[r2SCAN+rVV10] non-polar orthorhombic (Pbcn) Hf0.25Zr0.75O2 with Ti on 3.12% of the cation sites, stress-free, one quasi-random Zr24Hf7TiO64 cell: effective coordination number of Ti = 5.6, average bond length l_av of Ti = 1.968 Å, effective coordination number of Zr = 5.8, average bond length l_av of Zr = 2.095 Å, effective coordination number of Hf = 5.8, average bond length l_av of Hf = 2.079 Å
[r2SCAN+rVV10] periodic (111) heterostructure of alternating BaTiO₃ and BaZrO₃ perovskite layers, 2 and 2 cation planes in turn, stress-free, space group Cm (remark: not checked against measurements): effective coordination number of Ti = 5.8, maximum Ti displacement from the ideal position = 0.09 Å, mean distance between zirconium and its coordinating neighbours = 2.091 Å, min. Zr bond length = 2.055 Å, effective coordination number of Zr = 6, maximum Zr displacement from the ideal position = 0.07 Å